First-principles data

According to PBEsol on HSE06 geometries, a Cr substitutional on Ti (CrTi) in rutile (titanium(IV) oxide) (charge 0, spin 1, about C2 symmetry, nucleus: Cr with 6 O at 1.76 to 2.08 Å, part of the defect and with the most spin) (remark: not checked against measurements) has a chromium-53 nuclear quadrupole coupling constant (NQCC) of 25.3 MHz.
According to ωB97M-V//ωB97X-D3(BJ), the homogeneous gas-phase protolytic reaction between Nb(OH)F₄ and H₂O producing Nb(OH)₂F₃ and HF has an Eckart tunnelling correction κ for the highest-energy TS at 100 °C of 1, an Eckart tunnelling correction κ for the highest-energy TS at 200 °C of 1, an Eckart tunnelling correction κ for the highest-energy TS at 300 °C of 1 and an Eckart tunnelling correction κ for the highest-energy TS at 400 °C of 1.